First-principles data

Compound, Symmetry, Case, Functional, Remark, Result
the reaction NiCp(NO)* → Ni(NO)* + (Cp)* on Si-terminated NiSi2(111) precovered with 2.6 N(CH3)2 per nm², -, 1.15 nm² cell, harmonic transition-state theory on RPBE//rev-vdW-DF2, "may be too fast, as any rise to the separated fragments isn't counted", "log10 of the reaction probability per collision from the gas (300 °C, if the layer doesn't block it) -14.8"
monoclinic ZrO2, P21/c, "La on Zr's site next to a vacancy of O, in its lowest form at each charge", HSE06 hybrid DFT, the supercell may bias an open shell's anisotropy; not checked against measurements, change in formation energy at a hydrostatic volume change of -1.5% (charge 0) 140 meV; change in formation energy at a hydrostatic volume change of +1.5% (charge 0) -153 meV; change in formation energy at -2% biaxial strain in the (001) plane (charge 0) 246 meV; change in formation energy at +2% biaxial strain in the (001) plane (charge 0) -288 meV; change in formation energy at -1% strain under uniaxial stress along [100] (charge 0) 34 meV; change in formation energy at +1% strain under uniaxial stress along [100] (charge 0) -43 meV